Calculated properties

| Crystal | Case | Theory | Remark | Standard Gibbs energy change at 25 °C [kJ/mol] |
|---|---|---|---|---|
| aqueous conversion of [Mn(O2)(H2O)4]⁺ (distorted octahedral, quintet, ligand bound by 2 O) to [Mn(O2)(H2O)5]⁺ (pentagonal bipyramidal, quintet, ligand bound by 2 O) | balanced by liquid water; ligand, in any protonation state: peroxide | LC-ωPBE-D3(BJ)/SMD//B3LYP-D4 with no outer waters | not checked against measurements; spin-contaminated | 16.1 |
| aqueous conversion of [MoO2F(OH)(H2O)2] (distorted octahedral, singlet) to [MoO2F(OH)] (tetrahedral, singlet) | water gained or lost referenced to the liquid | LC-ωPBE-D3(BJ)/SMD//B3LYP-D4 with no outer waters | not checked against measurements | 1.9 |
| the aqueous conversion of [Sn(NH3)(OH)(H2O)3]⁺ (roughly square pyramidal, singlet) to [Sn(NH3)(OH)(H2O)2]⁺ (seesaw, singlet) | balanced by liquid water | r2SCAN-D4/SMD//B3LYP-D4 with no outer waters | not checked against measurements | -15.7 |
| the aqueous conversion of [Ru(C6H6O7)(H2O)4]⁺ (octahedral, doublet, ligand bound by 1 alcohol O and 1 carboxyl O, protonated at carboxyl O ×2) to [Ru(C6H6O7)(H2O)3]⁺ (octahedral, doublet, ligand bound by 1 alcohol O and 2 carboxyl O, protonated at carboxyl O ×2) | balanced by liquid water; ligand, in any protonation state: citrate | PBE0-D3(BJ)/SMD//B3LYP-D4 with no outer waters | not checked against measurements | -11.5 |
| aqueous conversion of [CrCl2(H2O)3] (square pyramidal, quintet) to [CrCl2(H2O)4] (octahedral, quintet) | water gained or lost referenced to the liquid | r2SCAN-D4/SMD//B3LYP-D4 with no outer waters | not checked against measurements | 12.8 |
| aqueous conversion of [CoCl5(OH)]³⁻ (octahedral, singlet) to [CoCl5(OH)]³⁻ (octahedral, quintet) | - | LC-ωPBE-D3(BJ)/SMD//B3LYP-D4 with no outer waters | not checked against measurements; a closed shell was kept, though an open one is lower | -11.9 |
| aqueous conversion of [ZrCl(OH)2(H2O)3]⁺ (distorted octahedral, singlet) to [ZrCl(OH)2(H2O)4]⁺ (capped octahedral, singlet) | water gained or lost referenced to the liquid | r2SCAN-D4/SMD//B3LYP-D4 with no outer waters | not checked against measurements | 19.5 |
| aqueous conversion of [Ce(SO4)(H2O)7]⁺ (dodecahedral, doublet, ligand bound by 1 sulfuryl O) to [Ce(SO4)(H2O)7]⁺ (capped square antiprismatic, doublet, ligand bound by 2 sulfuryl O) | ligand, in any protonation state: sulfate | LC-ωPBE-D3(BJ)/SMD//B3LYP-D4 with no outer waters | not checked against measurements | 5.3 |
| aqueous conversion of [Cd(C2H3N3)(H2O)5]²⁺ (octahedral, singlet, ligand bound by 1 ring N, protonated at ring N) to [Cd(C2H3N3)(H2O)4]²⁺ (trigonal bipyramidal, singlet, ligand bound by 1 ring N, protonated at ring N) | balanced by liquid water; ligand, in any protonation state: 1,2,4-triazole | r2SCAN-D4/SMD//B3LYP-D4 with no outer waters | not checked against measurements | 9.4 |
| aqueous conversion of [Mg(NH2OH)(H2O)5]²⁺ (octahedral, singlet, ligand bound by 1 O on N, protonated at amine N) to [Mg(NH2OH)(H2O)4]²⁺ (trigonal bipyramidal, singlet, ligand bound by 1 O on N, protonated at amine N) | balanced by liquid water; ligand, in any protonation state: hydroxylamine | LC-ωPBE-D3(BJ)/SMD//B3LYP-D4 with no outer waters | not checked against measurements | 11.3 |
| aqueous conversion of [Cu(C6H5N3)(H2O)5]²⁺ (octahedral, doublet, ligand bound by 1 ring N, protonated at ring N) to [Cu(C6H5N3)(H2O)4]²⁺ (square pyramidal, doublet, ligand bound by 1 ring N, protonated at ring N) | balanced by liquid water; ligand, in any protonation state: benzotriazole | r2SCAN-D4/SMD//B3LYP-D4 with no outer waters | not checked against measurements; a structure keeps a stray imaginary mode | 6.0 |
| aqueous conversion of [Fe(NH3)3(H2O)3]²⁺ (octahedral, quintet) to [Fe(NH3)3(H2O)3]²⁺ (octahedral, singlet) | - | ωB97M-V/SMD//B3LYP-D4 with no outer waters | not checked against measurements | 80.6 |
| aqueous conversion of [MoO3(C2H3O2)2(H2O)]²⁻ (distorted octahedral, singlet, ligand bound by 2 carboxyl O) to [MoO3(C2H3O2)2]²⁻ (octahedral, singlet, ligand bound by 3 carboxyl O) | balanced by liquid water; ligand, in any protonation state: acetate | LC-ωPBE-D3(BJ)/SMD//B3LYP-D4 with no outer waters | not checked against measurements | -9.1 |
| aqueous conversion of [Ni(C4H4O6)(H2O)5] (octahedral, triplet, ligand bound by 1 carboxyl O, protonated at alcohol O ×2) to [Ni(C4H4O6)(H2O)3] (octahedral, triplet, ligand bound by 1 alcohol OH and 2 carboxyl O, protonated at alcohol O and coordinated alcohol O) | balanced by liquid water; ligand, in any protonation state: L-tartrate | ωB97M-V/SMD//B3LYP-D4 with 12 explicit outer waters and a learned potential's vibrations | not checked against measurements; unsure by about 10 kJ/mol | 1.0 |
| the aqueous conversion of [Co(C2H6O7P2)(H2O)4] (octahedral, quartet, ligand bound by 2 phosphoryl O, protonated at alcohol O and phosphoryl O ×2) to [Co(C2H6O7P2)(H2O)3] (octahedral, quartet, ligand bound by 1 alcohol OH and 2 phosphoryl O, protonated at coordinated alcohol O and phosphoryl O ×2) | balanced by liquid water; ligand, in any protonation state: 1-hydroxyethane-1,1-diphosphonate | r2SCAN-D4/SMD//B3LYP-D4 with no outer waters | not checked against measurements | 7.3 |
| aqueous conversion of [WOCl(OH)2(H2O)2] (distorted octahedral, doublet) to [WOCl(OH)2(H2O)] (square pyramidal, doublet) | water gained or lost referenced to the liquid | PBE0-D3(BJ)/SMD//B3LYP-D4 with no outer waters | not checked against measurements | 2.3 |